r2SCAN-D4//ωB97X-D3(BJ) run on gaseous SbH2, name: antimony dihydride (remark: not checked against measurements) finished: ionization energy without geometry relaxation = 8.87 eV, IP_ad = 8.88 eV, vertical electron affinity EA_v = 1.25 eV, adiabatic electron affinity (AEA) = 1.27 eV, VDE (anion) = 1.26 eV